Formula & Symmetry & System & Method & Remark & Local spin population from Voronoi analysis [electrons] \\
\hline
monoclinic HfO2 & P2_1/c & magnesium–hydrogen complex (Mg_Hf–H_i), charge 0, spin 1/2, about C1 symmetry, nucleus: Hf with 7 O at 2.04 to 2.27 Å, 2.1 Å from the atom with the most spin & PBEsol on HSE06 geometries & this charge is never the stable one & -0.007 \\
diamond cubic Si & Fd-3m & B on Si's site next to interstitial Fe, charge 0, spin 3/2, about C3v symmetry, nucleus: Si with 1 B at 2.07 Å and 3 Si at 2.39 Å, 4.33 Å from the atom with the most spin & r²SCAN on HSE06 geometries & - & 0.021 \\
β-Si3N4 & - & gold at an interstitial site (Au_i), charge -2, spin 1/2, about Cs symmetry, nucleus: Si with 4 N at 1.68 to 1.74 Å, 5.54 Å from the atom with the most spin & PBEsol on HSE06 geometries & this charge is never the stable one & 0.005 \\
4H-SiC & - & iron on the silicon site (FeSi), 4H polytype, charge 0, spin 2, on the hexagonal site of Si, about Cs symmetry, nucleus: C with 3 Si at 1.87 to 1.90 Å and 1 Fe at 1.98 Å, 1.98 Å from the atom with the most spin, mean of 2 alike & r²SCAN on HSE06 geometries & - & -0.025 \\
Si2N2O & Cmc21 & F on O's site next to interstitial H, charge -1, spin 1/2, about Cs symmetry, nucleus: Si with 1 O at 1.64 Å and 3 N at 1.72 to 1.73 Å, 3.07 Å from the atom with the most spin, mean of 2 alike & DD-PBE0 on HSE06 geometries & this charge is never the stable one & 0.008 \\
α-quartz SiO2 & - & copper on the silicon site (CuSi), charge -1, spin 1, about C2 symmetry, nucleus: Cu with 4 O at 1.81 to 1.82 Å, part of the defect and with the most spin & DD-PBE0 on HSE06 geometries & - & 1.282 \\